Computed values

hybrid DFT (HSE06) run on β-Si3N4, Hf replacing Si paired with O in an interstitial position, ground-state configuration in each charge state (remark: it may have changed its form; not checked against measurements) finished: transition level above the valence band top at -2% biaxial strain in the (001) plane (0/-2) = 2.274 eV
r2SCAN+rVV10 run on amorphous ZnSnO3, reaction Zn-O + HF → Zn-F + H-O of one molecule with one Zn-O bond, at one 2 Å bond picked for a low transition state and for a low product, with the attacked Zn bonded to 4 O, and the leaving O to 1 Zn and 2 Sn at angles of 102° and 117° to the bond, in the product (remark: a learned potential made the glass; other bonds change too; the molecule falls apart with no barrier; the attacked bond doesn't fully break) finished: Bader charge of the attacked Zn = 1.37 e, Bader charge of the leaving O = -1.29 e, Bader charge of the molecule's F = -0.79 e, Bader charge of the transferred H = 0.64 e
PBEsol ΔSCF on r2SCAN+rVV10 geometries run on Si(100)-(2×1), with one OH and one H on each dimer, and every OH on the same side of the row, C atom (in a molecule with no bond to the surface; bonded to 3 C) of intact adsorbed benzaldehyde, coverage 0.85 per nm² (remark: not checked against measurements; the surface is metastable, as it has a lower form; at best metastable, as a reacted form is lower; less sure, as electrons probably drifted into a level that the hole pulls down) finished: core-level C 1s binding-energy shift (relative to C bonded to 3 C in gaseous benzaldehyde) = -0.61 eV
LC-ωPBE run on a Si dangling bond (backed by three C) near the interface of SiO2 on the polar faces of 4H-SiC (model 3), 0.6 Å into the 4H-SiC from interface 1, the Si face, (0001), of 4H-SiC against SiO2, total charge 0, reaction: Si• + HF → Si-F + H (remark: one path at one site in one model; the released atom ends up bonded, not free; not checked against measurements) finished: energy of the initial state relative to the neutral dangling bond alone and HF in the gas = -0.09 eV, energy of the transition state relative to the neutral dangling bond alone and HF in the gas = 1.04 eV, energy of the final state relative to the neutral dangling bond alone and HF in the gas = -3.04 eV
optB88-vdW//rev-vdW-DF2 run on bond cleavage in SiH3CH3* giving SiH2CH3* + H* on Si-terminated C54-TiSi2(111) after preadsorption of 15.4 F atoms nm⁻², 1.36 nm² surface supercell (remark: the same calculation in rev-vdW-DF2 missed its lab check on clean surfaces' barriers; the layer has a lower arrangement that the search missed; the surface itself rearranges; counts from the reactant's rearranged layer; the top may be too high, as its layer is in a higher form than the reactant's; may include a further rebuilding of the surface; it binds differently on the clean surface; the clean surface's value is doubtful) finished: energy of the transition state less that on the clean surface, both relative to the gas = 2.02 eV
rev-vdW-DF2 run on reaction Ir(C2H4)2(acac)* + O* → Ir(CH3C(O)CC(CH3)O)(C2H4)2* + OH* on Ir(211) precovered with 7.7 O per nm², 1.82 nm² cell, acac: acetylacetonate (remark: the barrier may be too high, as the path starts above the reactants' lowest state) finished: C-H distance in the transition state (breaking bond) = 1.52 Å, H-O distance in the transition state (forming bond) = 1.15 Å, magnitude of the transition state's imaginary frequency (rigid slab) = 1092 cm-1, net Bader charge on the adsorbate in the transition state = -0.36 e, zero-point correction to the forward barrier = -0.21 eV
r2SCAN on HSE06 geometries run on HfZrO4 in Pc, Mg replacing Hf paired with Ti replacing Hf, polar orthorhombic phase, Hf and Zr in alternate (001) planes, charge -1, spin 1/2, about C1 symmetry, nucleus: Ti with 7 O at 1.78 to 2.57 Å, part of the defect, 3.8 Å from the atom with the most spin (remark: not checked against measurements; this charge is never the stable one) finished: quadrupole coupling eQVzz/h of ⁴⁷Ti = -30.9 MHz
DFT (r2SCAN) run on a-Ga-Zn-O (cation ratio Ga:Zn = 1:5), Zn atom (bonded to 4 O; 3.79 Å from the defect) at interstitial H (charge -1; as H on metal; nearest metals Zn at 1.6 Å, Zn at 1.8 Å, Zn at 3.0 Å, Zn at 3.0 Å and Zn at 3.2 Å) (remark: not checked against measurements; a learned potential made the glass; usually not the lowest form at this charge; without the cell's charged background, about 0.2 eV higher per unit of positive charge; with the core hole its sign may differ) finished: initial-state Zn 1s binding-energy shift (relative to its element's mean in the defect-free film) = -0.17 eV, initial-state Zn 1s binding-energy shift (relative to the same atom without the defect) = -0.14 eV
harmonic transition-state theory on rev-vdW-DF2 run on HCOOH* → COOH* + H* on Mo(110) precovered with 2.9 (CH3)3CN/nm², 1.75 nm² surface supercell (remark: this method missed its lab check on clean surfaces' barriers; any barrier to entering the layer is left out) finished: log10 of the reaction probability per collision from the gas (300 °C, if the layer doesn't block it) = 0.0
rev-vdW-DF2 run on the transition state for diffusion of N into the Rh(100) surface, the most weakly bound atom of an adsorbed layer of 5.2 N atoms/nm² (3 per cell), with the others left on the surface, between its most stable site up to 2.15 Å deep and that 2.15 to 4.3 Å deep finished: height of N above the clean surface's top atoms = -2.17 Å, distance from N to the nearest Rh = 1.83 Å, distance from N to the nearest other N of the layer = 4.64 Å, Bader charge of N = -0.73 e
r2SCAN+rVV10 run on CuCl(110), top Cu atom (originally bonded to 3 Cl) carrying 1 NH3, 1.60 nm² cell (remark: the whole slab distorted, so it may not be the real surface) finished: Bader charge of the Cu atom = 0.64 e, total Bader charge of the ligands = 0.13 e, outward displacement of the Cu atom = 0.46 Å, length of the Cu atom's shortest bond to the surface = 2.23 Å, number of the Cu atom's remaining bonds to the surface = 3
LAK ΔSCF on r2SCAN geometries run on low-density amorphous structure of InGaZnO4 at 5.24 grams per cubic centimetre, Ga atom (neighbours O at 1.83, 1.84 and 1.85 Å; H at 1.52 Å; nearest metal Ga at 2.97 Å; 1.52 Å from the defect) at an O vacancy with one H 3.1 Å away (charge -1; as H on metal; the missing O was bonded to 1 In, 2 Ga and 1 Zn; the metals nearest to the vacant site are Zn at 1.6 Å, In at 2.0 Å, Ga at 2.3 Å, In at 3.2 Å and Ga at 3.4 Å) (remark: not checked against measurements; a learned potential made the glass; it may ionize in a larger cell; metals trap two of the electrons, and in HSE06 such forms are almost never as stable as charge +1; without the cell's charged background, about 0.2 eV higher per unit of positive charge) finished: core-level Ga 2p binding-energy shift (relative to its element's mean in the defect-free film) = -0.51 eV